Calculated properties

r2SCAN+rVV10 gives a (100) slab of Re<sub>3</sub>Si<sub>4</sub>Te<sub>3</sub> (Im-3m) (remark: may be polar) an E<sub>surf</sub> of 1.3 J m-2.
r2SCAN meta-GGA predicts that a (011) slab of B<sub>2</sub>CY (Pbam) has an E<sub>surf</sub> of 2.0 J m-2.
r2SCAN meta-GGA gives a (0001) slab of TaW<sub>2</sub> (P-3m1) an E<sub>surf</sub> of 3.6 J m-2.
r2SCAN+rVV10 gives a (11-2) slab of Cl<sub>2</sub>HgI<sub>2</sub>Rb<sub>2</sub> (P2<sub>1</sub>/m) an E<sub>surf</sub> of 0.2 J m-2.